r2SCAN run on interstitial oxygen in amorphous indium gallium oxide (In:Ga = 1:5), charge q = -1, O bound to two Ga atoms at 2.00 and 2.01 Å and one In atom at 2.11 Å (remark: a learned potential made the glass) finished: q_Bader of that O = -1.02 e